Simulation summary

* CdAlBiTe (space group No. 160), temperature: 900, bands: hse06, carriers: electrons, doping: 19: r2SCAN's bands fitted to HSE06's (without spin-orbit coupling) Eg (HSE06) of the input bands 0.64 eV